Computed values

At the r²SCAN+rVV10 on rescaled rev-vdW-DF2 geometries level, the F/Rh(100) adlayer (θ_F = 10.4 atoms/nm²) (remark: the same calculation in rev-vdW-DF2 missed its lab check on pure metals) shows a mean adsorption energy per F atom, F taken from gaseous HF minus ½ H₂, negative if exothermic of -0.19 eV.

According to LC-ωPBE-D3(BJ)/SMD//B3LYP-D4, the aqueous cleavage of the Si-Si bond of Si(NH2)3-SiH3 (a cluster model of silicon-rich nitride) by F⁻ (associative attack at 1 molar etchant, with 3 more water molecules included explicitly) (remark: this method missed its lab check) has a ΔG(separated reactants → product complex) at 25 °C of -54.7 kJ/mol.

At the HSE06 on r²SCAN geometries level, an O atom (bonded to 2 Ga and 1 Zn; 3.24 Å from the defect) at interstitial H (charge -1; as H on metal; nearest metals Zn at 1.6 Å, Zn at 1.7 Å, Ga at 2.8 Å, Ga at 3.3 Å and Zn at 3.4 Å) in a-GaZnO (Ga:Zn = 1:1) (remark: such values missed their lab check; a learned potential made the glass; usually not the lowest form at this charge; includes a lasting rearrangement of the glass) shows a nuclear quadrupole coupling constant C_Q of ¹⁷O of 5.05 MHz.

According to HSE06, Sc_Al-Ti_Al in AlN (charge -1, spin 1, about Cs symmetry, nucleus: Sc with 4 N at 2.05 to 2.09 Å, part of the defect, 2.85 Å from the atom with the most spin) (remark: transition-metal guests' couplings missed their lab check; the orbital term is left out, and may be large) has a ⁴⁵Sc principal hyperfine coupling constant (smallest in magnitude) of 1.61 MHz, a principal ⁴⁵Sc hyperfine coupling constant (second largest in magnitude) of -9.96 MHz, a largest-magnitude principal value of the ⁴⁵Sc hyperfine tensor of -13.6 MHz and a core-polarization contribution to the ⁴⁵Sc isotropic hyperfine coupling constant of -13.0 MHz.

According to optB88-vdW//rev-vdW-DF2, the reaction SiHCl3* → SiCl3* + H* on Si-terminated CoSi2(111) precovered with 3.4 acac per nm² (1.49 nm² cell, acac: acetylacetonate) (remark: the same calculation in rev-vdW-DF2 missed its lab check on clean surfaces' barriers; the layer rearranges into a lower form than its reference; the layer has a lower arrangement that the search missed; counts from the reactant's rearranged layer; the barrier may be too low, as DFT didn't follow the whole path; a lower path may have been missed) has an activation energy from the adsorbed reactant of 2.12 eV.

At the r²SCAN level, a Ga atom (bonded to 5 O; 3.95 Å from the defect) at interstitial H (charge +1; as a hydroxyl; nearest metals Zn at 2.4 Å, Ga at 2.5 Å, Ga at 2.5 Å, In at 2.7 Å and In at 2.8 Å) in amorphous mixed oxide of indium, gallium and zinc in the atomic proportions 1:4:1 (remark: not checked against measurements; a learned potential made the glass; without the cell's charged background, about 0.2 eV higher per unit of positive charge; with the core hole its sign may differ) shows a Ga 1s binding energy shift without final-state effects, relative to the Ga average in the defect-free film of -0.19 eV and an initial-state gallium 1s core-electron binding energy minus that of the same atom without the defect of 0.08 eV.

According to HSE06-D3(BJ)//r²SCAN+rVV10, the etch step (*N)2(*NH)SiH + HF(g) + NH3(g) → (*N)2SiHF···*NH2 + NH3(g) (HF adding across the Si-N back bond (to *NH), with NH3 as the proton's relay) on β-Si₃N₄(0001) with 6.0 Si-H and 6.0 NH per nm² (1.50 nm² surface cell) (remark: r2SCAN+rVV10 missed its lab check on barriers) has an activation energy from the adsorbed state of 1.15 eV, an ETS (relative to separated reactants) of 0.04 eV, a reverse barrier height measured from the adsorbed product state of 0.16 eV and an effective activation energy Ea,eff (largest rise from any state to any subsequent state, desorption included) of 1.20 eV.

According to ωB97M-V/SMD//B3LYP-D4, IM2 (aqueous Ga–N cleavage by HF₂⁻, GaF₂(H₂O)-NHGa(OH)₂(H₂O) cluster model of GaN) (3 further explicit waters, etchant at 1 mol/L, a path on which the metal first binds the new group; at this point: with the bond whole and a new group other than water on the metal) has a Wiberg bond index of the Ga–N bond to the leaving group of 0.49, a central Ga atomic charge (IAO) of 1.42 e and an IAO charge q(N) of the leaving atom of -0.95 e.

At the rev-vdW-DF2 level, the band of the bend of OH bonded to Si (mixed with the antisymmetric N-C stretch of CH3 bonded to N; rock of CH3 bonded to N; the higher in wavenumber of 2 such; 2 modes per cell) at the reacting site before the step O-H* + O-Hf(C5H5)(NMe2)2* → (O)2Hf(C5H5)(NMe2)* + HNMe2 (earlier: HfCp(NMe2)3 binds at O-H and loses NMe2 as HNMe2) on a-SiO₂ surface at a coverage of 4.1 OH/nm² (cell area 1.5 nm²) (remark: not checked against measurements; one small patch, and a learned potential made the glass) shows an infrared intensity per cell for polarization perpendicular to the surface of 14 km/mol.

According to optB88-vdW//rev-vdW-DF2, the reaction SiH3N(CH3)2* → N(CH3)2* + SiH3* on Ru/Si-terminated CsCl-type RuSi(110) precovered with 4.1 N(CH3)2 per nm² (surface cell area 0.97 nm²) (remark: the same calculation in rev-vdW-DF2 missed its lab check on clean surfaces' barriers; the surface itself rearranges; the layer rearranges into a higher form than its reference, and a lower one may exist; a pose with a barely broken bond is lower; an adsorbed state may be short-lived; the saddle has no imaginary mode on a rigid slab; further bonds break past the saddle) has an activation energy from the adsorbed reactant of 1.66 eV.

At the HSE06 on r²SCAN geometries level, Ag on Ge's site at the 90° Shockley partial in Ge (Fd-3m) (Burgers vector 1/6⟨112⟩, line along ⟨110⟩, glide plane (111), core structure: glide set, with the single-period reconstruction, one defect per 16.1 Å of line) (remark: the same calculation in r2SCAN missed its lab check in Si; an electronic state is unsure) shows a binding energy to the dislocation (positive = attractive) at a Fermi level 0.04 eV above the VBM of 1.52 eV and a binding energy to the dislocation (positive = attractive) at a Fermi level 0.61 eV above the VBM of 1.44 eV.

According to r²SCAN with half a core hole, an O atom (neighbours Ga at 1.85 Å (which has 4 O), Zn at 1.89 Å (4 O), In at 2.17 Å (6 O)) in amorphous In-Ga-Zn oxide (In:Ga:Zn = 3:2:1) (defect-free, quenched sample 6, 1 eV broadening, energy scale calibrated to ZnO's measured peak) (remark: not checked against measurements; a learned potential made the glass) has a maximum cross-section σ_max of the 1st of 2 O K-edge absorption peaks of 1.19 Mb and a X-ray absorption cross-section σ at the 2nd of 2 O K-edge peaks of 0.64 Mb.

According to r²SCAN+rVV10, a Cl atom (in Cl3W; bonded to W; accepting an H bond from O; one of 3 alike) of the adsorbed product of the step O-H* + O-WCl4* → (O)2WCl3* + HCl (earlier: WCl5 binds at O-H and loses Cl as HCl) on (0001)-oriented α-Al₂O₃ with its surface hydroxylated to 15.3 bridging OH per nm² (θ = 0.73 nm⁻²) (remark: the product may have lower forms) has an internuclear distance of the chlorine-tungsten bond of 2.42 Å, a length of the hydrogen bond accepted from oxygen, measured between H and the acceptor of 2.12 Å and a vertical position with respect to the top non-H surface atom prior to adsorption of 2.6 Å.

At the ωB97M-V/SMD//B3LYP-D4 level, Si-O bond cleavage in Si(CH₂OH)(OH)₂-OSiH₃ by OH⁻ in water (cluster model of a low-k film or silane monolayer) (associative attack at 1 molar etchant, with 3 more water molecules included explicitly) (remark: this method missed its lab check) shows an electronic energy of the entrance-channel complex relative to the separated-reactant asymptote of -90.0 kJ/mol, a ΔE_elec of TS1 (Si–O formation, H transfer) vs. separated reactants of -52.5 kJ/mol, an electronic energy of the adduct intermediate relative to the separated reactants of -90.8 kJ/mol, an electronic energy of the second saddle point (Si-O breaking) relative to the separated-reactant asymptote of -64.0 kJ/mol and a ΔE_elec of the product complex vs. separated reactants of -87.5 kJ/mol.

At the HISS level, V_Si with 4 H atoms added, near the interface of Si₃N₄ on Si(001) (d_int = 1.2 Å (in Si, from interface #1)) (remark: one site in one model; one charge is only metastable; a nearby site is lower; a lower state of another sort isn't counted; includes a wider rearrangement of the stack; its depth differs with its charge; the same calculation in HSE06 missed its lab check) shows a +2/+1 CTL with respect to the VBM of Si of -0.59 eV.

According to harmonic transition-state theory on RPBE//rev-vdW-DF2, the reaction HfCp2* → Hf(Cp)* + (Cp)* on Hf/N-terminated HfN(100) (remark: DFT didn't follow the whole path) has a base-10 logarithm of the forward reaction rate constant in s⁻¹ at 200 °C of 6.4, a base-10 logarithm of the forward reaction rate constant in s⁻¹ at 300 °C of 7.7, a base-10 logarithm of the forward reaction rate constant in s⁻¹ at 400 °C of 8.7 and a log10 of the reverse rate constant in s⁻¹ at 300 °C, per site at unit coverages of 4.8.

At the RPBE//rev-vdW-DF2 level, the reaction Al(CH3CH(CH2)CH3)(MeCp)* → Al(MeCp)* + CH3CH(CH2)CH3* on Al-terminated D023-ZrAl3(110) (remark: the saddle has no imaginary mode on a rigid slab) shows an activation energy from the adsorbed reactant of 0.25 eV.

According to LDA on r²SCAN+rVV10 geometries, a shorted metal-ferroelectric-metal structure of Pca2_1 Hf₀.₅Zr₀.₅O₂(001) with Ti-terminated TiN(111) as top and bottom electrodes (8 cation planes thick, ordered alloy, rock-salt TiN strained to fit the film, single domain, polarization counted from cubic fluorite, with Sn in place of all the outermost cations at its top interface, polarized away from the top interface) (remark: the same calculation in HSE06 missed its lab check; an interface reacted; the film became distorted at an interface) has a Schottky barrier for electrons ΦBn (P away from the contact) of 2.34 eV, a φBn at the interface where P points from the film into the electrode of 0.49 eV, a hole injection barrier at the electrode from which the polarization points away of 1.62 eV and a depth of the valence-band maximum below the electrode Fermi level (P toward the interface) of 3.48 eV.

According to transition-state theory on r²SCAN+rVV10, one adsorbed Zn atom on the bare (100) surface of TiC (remark: this method missed its lab check on barriers; the prefactor is assumed, and may be tenfold off; only a scale, as the barrier is under 3 kT) has a rate constant k_hop(25 °C) per path, easiest direction of 5.1e+11 s⁻¹, a rate constant k_hop(100 °C) per path, easiest direction of 1.1e+12 s⁻¹, a rate constant k_hop(250 °C) per path, easiest direction of 2.6e+12 s⁻¹ and a rate constant k_hop(400 °C) per path, easiest direction of 4.7e+12 s⁻¹.

According to LAK on r²SCAN geometries, an O atom (bonded to 3 Ga at 1.83 to 2.01 Å) in non-crystalline Ga₂O₃ (quenched, defect-free, sample ID 5) (remark: such values missed their lab check; a learned potential made the glass) has a nuclear quadrupole coupling constant C_Q of ¹⁷O of 5.52 MHz.

At the HSE06 on r²SCAN geometries level, an O atom (bonded to 4 In; 3.11 Å from the defect) at an O vacancy (charge 0; the missing O was bonded to 3 In and 1 Zn; nearest metals In at 2.0 Å, In at 2.2 Å, In at 2.5 Å, Zn at 3.3 Å and In at 3.5 Å) in amorphous In-Zn oxide (In:Zn = 5:1) (remark: such values missed their lab check; a learned potential made the glass; it may ionize in a larger cell) shows a nuclear quadrupole coupling constant C_Q of ¹⁷O of 3.40 MHz.

At the transition-state theory on HSE06-D3(BJ)//r²SCAN+rVV10 level, the reaction Si-H* + P(NMe2)3 → Si-P(NMe2)2* + HNMe2 (ligand exchange on a hydrogen-ended surface) on Si(100)-(2×1):H (one H per dimer atom) (1.18 nm² supercell) (remark: not checked against measurements) shows a log_10 k(100 °C) for barrier crossing by the adsorbed reactant (k in s⁻¹) of -4.3, a log_10 k(200 °C) for barrier crossing by the adsorbed reactant (k in s⁻¹) of -0.6, a log_10 k(300 °C) for barrier crossing by the adsorbed reactant (k in s⁻¹) of 1.8 and a log_10 k(400 °C) for barrier crossing by the adsorbed reactant (k in s⁻¹) of 3.4.

According to r²SCAN+rVV10, a shorted capacitor of polar (Pca21) Hf0.5Zr0.5O2 (001) between Si-ended CoSi2(001) electrodes (8 cation planes thick, ordered alloy, fluorite-type CoSi2 strained to fit the film, abrupt single-domain model, polarization counted from cubic fluorite, with 1/2 O removed for each outermost cation at its top interface, polarized toward the top interface, at the interface that the polarization points toward) (remark: not checked against measurements; the electrode is strained by up to 5.1%) has an O(film)–Si(electrode) contacts per unit interface area of 3.8 per nm², a min. contact length (film O to electrode Si) of 1.75 Å, a mean contact distance d(O_film–Si_electrode) of 1.75 Å, a Hf(film)–Si(electrode) contacts per unit interface area of 15.1 per nm², a min. contact length (film Hf to electrode Si) of 2.75 Å and a mean contact distance d(Hf_film–Si_electrode) of 2.88 Å.

At the PBEsol on r²SCAN geometries level, the Re_W defect in WN (Pm3̄m) (element-rich limits at μi = μi(pure element) or where a vacancy formation energy reaches zero, other compounds neglected) (remark: not checked against measurements) shows a Re impurity formation energy in the W-rich limit, referenced to bulk Re of 0.73 eV and a Re impurity formation energy in the N-rich limit, referenced to bulk Re of -0.36 eV.

According to r²SCAN+rVV10, the etch step (*C)3Si• + CHF3(g) → (*C)3SiF + CHF2(g) (the dangling bond taking F from CHF3) on 4H-SiC(0001), with one H on each top Si atom (0.98 nm² cell) (remark: not checked against measurements; on the hexagonally stacked one of this polytype's two terraces) has an energy change on adsorption of the intact reactant (negative if bound) of -0.14 eV, an E(separated products) − E(separated reactants) of -1.20 eV, an adsorbed product complex energy with respect to the isolated reactants of -1.35 eV and an E_des of the gaseous product of 0.15 eV.

At the HSE06 level, a near-interfacial Fe_i defect in the SiO₂-on-Si(001) structure (model #2) (1.5 Å into the Si from interface 1, bonded to 4 O at charge +2, bonded to 6 Si at charge -2) (remark: one site in one model; the defect moves or rebonds away from this site; a charge may be bound only by the small cell; this method missed its lab check) shows an isotropic Fe-57 hyperfine coupling constant of the atom with the largest spin density, charge state +1 of -59.2 MHz.

According to HSE06, F on O's site next to Mg on Ti's site in rutile TiO2 (P42/mnm) (charge 0, spin 1/2, about C1 symmetry, nucleus: Mg with 1 F at 2.01 Å and 5 O at 2.02 to 2.06 Å, part of the defect, 2.06 Å from the atom with the most spin) (remark: this charge is never the stable one) has a CQ(²⁵Mg) of 4.26 MHz, a nuclear quadrupole coupling asymmetry η of 0.06, an integrated spin magnetization in the atom's Voronoi volume of -0.003 electrons, a PAW-sphere s spin population of the atom of -0.001 electrons and a p contribution to the site's PAW-sphere spin magnetisation of -0.001 electrons.

According to r²SCAN, La_Hf-Si_Hf in monoclinic HfO₂ (charge -1, C1 symmetry, local vibrational mode: the 2nd highest of 3) (remark: its lab check passed, but had no case like this; the structure may be metastable in r2SCAN) has a Δω_harm (²⁸Si→³⁰Si at defect Si) of -7.2 cm⁻¹ and a ¹⁶O → ¹⁸O isotope shift of the harmonic frequency for an O atom 1.66 Å from the defect Si atom of -17.4 cm⁻¹.

According to r²SCAN, ZrO₂ (Pca2₁) (polar orthorhombic, axes b < c < a, shear on the (001) plane along [010], other stress components relaxed) has a min. optical phonon freq. (Γ point, 9.6% shear strain, imaginary if < 0) of 1.66 THz.

According to r²SCAN+rVV10, a surface Ti atom (bonded to 5 N, and to N of the adsorbate; 0.2 Å above the adsorbate-free surface's top heavy atom) beside the adsorbed product of the step Zr(NEtMe)4 → Zr(NEtMe)3* + NEtMe* on clean (100)-oriented TiN surface (θ = 0.86 nm⁻²) (remark: the product may have lower forms) has a d_min(Ti–N) of 2.11 Å, a maximum bond distance r_max(Ti–N) of 2.30 Å and a bond length between surface Ti and adsorbate N of 1.98 Å.

According to HSE06 ΔSCF on r²SCAN+rVV10 geometries, a surface Ge atom (bonded to 3 Si, and to Sn of the adsorbate; 0.5 Å below the adsorbate-free surface's top heavy atom) beside reacted Sn(NMe2)4 (split into C6H18N3Sn (on Ge and Si) and C2H6N (on Si)) on uncovered (100) face of Si₀.₅Ge₀.₅, reconstructed into asymmetric dimers with primitive (2×2) periodicity (θ = 0.82 nm⁻²) (remark: its lab check passed, but had no case like this; one random arrangement of the alloy; a 3p hole stands in for the 3d one; other products may be lower) has a Ge 3d5/2 binding energy (referenced to the vacuum level of the adsorbate-free surface, calibrated to one measured line) of 34.41 eV and a binding energy offset of the germanium 3d5/2 photoemission peak from the substrate's own peak of 0.47 eV.

According to transition-state theory on r²SCAN+rVV10, the reaction Si-Si + H2 → Si-H + H-Si of one molecule with one Si-Si bond in a-SiO_x with x = 1.75 (simulation cell: Si₄₀O₇₀) (a 2.37-Å bond chosen so that both the transition state and the product are low in energy, with 3 O and 1 Si on the attacked Si and 3 O and 1 Si on the leaving Si at 107°, 110° and 112° to the bond) (remark: not checked against measurements; the glass is a bond-switching model; other bonds change too; no tunnelling or back reaction) has a log₁₀(k0/s⁻¹) at 900 °C, with the zero-point term absorbed into the prefactor k0 of 9.7.